Simulation summary

rhombohedral Cd2Mg5Te7 [R3m]
functional: PBEsol
heat of formation: -0.70 eV/atom

orthorhombic Ti2HfN3 [Immm]
functional: r2SCAN
heat of formation: -1.91 eV/atom

monoclinic Pb6S5Se [C2/m]
functional: PET-MAD-S 1.6 (machine-learned potential)
heat of formation: -0.70 eV/atom

hexagonal AgCuNi2O4 [P-6m2]
functional: optB86b-vdW
remark: doubtful: it includes the strain energy of another functional's geometry
heat of formation: -0.81 eV/atom

PbCdBr2I2 [C2/m]
functional: rVV10
heat of formation: -1.04 eV/atom

monoclinic Co4CuAgAl4 [Pm]
functional: PET-OMat-S (machine-learned potential)
heat of formation: -0.09 eV/atom

tetragonal CaMgAu2 [P4/mmm]
functional: PET-MAD-S 1.6 (machine-learned potential)
heat of formation: -0.70 eV/atom

hexagonal ordered CsZnAs0.5Sb0.5 [P-6m2]
functional: GAM
heat of formation: -0.22 eV/atom

monoclinic Mg4VSbAs6 [Cm]
functional: PBEsol
heat of formation: -0.16 eV/atom

tetragonal ordered CdS0.5Se0.5 [P-4m2]
functional: WC
heat of formation: -0.59 eV/atom

rhombohedral ordered In0.75Ga0.25Sb0.25As0.75 [R3m]
functional: MS1
heat of formation: -0.23 eV/atom

monoclinic ordered Ba0.2Sr0.8O [C2/m]
functional: r2SCAN+D3(BJ)
remark: doubtful: it includes the strain energy of another functional's geometry
heat of formation: -2.99 eV/atom

tetragonal NiAu2In [P4/mmm]
functional: r2SCAN
heat of formation: 0.00 eV/atom

tetragonal ordered Hf0.75Ti0.25N [I4/mmm]
functional: HSE06
heat of formation: -1.76 eV/atom

rhombohedral ordered Cd0.2Zn0.8Se0.2Te0.8 [R3m]
functional: PBEsol
heat of formation: -0.42 eV/atom

Sr2TeCl2 [P-3m1]
functional: WC
heat of formation: -2.23 eV/atom

orthorhombic ZrGe2C3 [Imm2]
functional: PBEsol
heat of formation: 0.36 eV/atom

tetragonal YAg3P [P4mm]
functional: r2SCAN
heat of formation: -0.42 eV/atom

trigonal ordered Cd0.75Hg0.25Se0.5Te0.5 [P3m1]
functional: r2SCAN
heat of formation: -0.55 eV/atom

KNaLi2Se2 [P4mm]
functional: HSE06
heat of formation: -1.30 eV/atom

cubic ordered MgZn0.75Cd0.25In [P-43m]
functional: PET-OMat-S (machine-learned potential)
heat of formation: -0.04 eV/atom

MgSnS2 [P63mc]
functional: MS2
remark: doubtful: it includes the strain energy of another functional's geometry
heat of formation: -0.88 eV/atom

ScLa [P-3m1]
functional: HSE06
heat of formation: 0.07 eV/atom

orthorhombic Y2RuPtZn [Imm2]
functional: r2SCAN
heat of formation: -0.79 eV/atom

orthorhombic PtAgCuAl3 [Pmm2]
functional: r2SCAN+SOC
heat of formation: -0.35 eV/atom

hexagonal KScO2 [P63/mmc]
functional: RPA@r2SCAN
heat of formation: -3.06 eV/atom

tetragonal BaBe2As2 [I4/mmm]
functional: optB88-vdW
heat of formation: -0.71 eV/atom

Ba2Sr2CaO5 [Cm]
functional: r2SCAN+D3(BJ)
heat of formation: -2.94 eV/atom

cubic Mo6ZnSi [Pm-3]
functional: PET-MAD-S 1.6 (machine-learned potential)
heat of formation: -0.18 eV/atom

orthorhombic LaHfC [Pmmn]
functional: SG4
heat of formation: -0.45 eV/atom

monoclinic Cs2KAg3C6 [C2/m]
functional: r2SCAN
heat of formation: 0.27 eV/atom

rhombohedral CrPdFe3Ni [R3m]
functional: AM05
remark: doubtful: it includes the strain energy of another functional's geometry
heat of formation: 0.33 eV/atom